| formula | system | theory | result |
|---|---|---|---|
| third transition state in the aqueous cleavage of the Hf-O bond of Hf(OH)2F-OHf(OH)3 (a cluster model of HfO2) by H2O2, with the O-O bond of H2O2 kept intact | 3 further explicit waters, etchant at 1 mol/L, a path on which the metal first binds the new group; at this point: H transfer | B3LYP-D4/C-PCM | length of the Hf–O bond to the leaving group 2.165 Å; unsigned wavenumber of the imaginary mode 393 cm⁻¹ |
| gas-phase conversion of Hf(OH)Cl3 to Hf(OH)2Cl2 via protonolysis by H2O with release of HCl | - | ωB97X-D3(BJ) | r(Hf–O) for the bond formed in the first product 1.90 Å; Mayer's bond order for the new hafnium-oxygen bond in the first-listed product 1.09; partial atomic charge (Hirshfeld) on Hf in product 1 0.78 e; H-Cl distance (new bond, second product) 1.28 Å; second-product Mayer bond order for the newly created H–Cl bond 0.99 |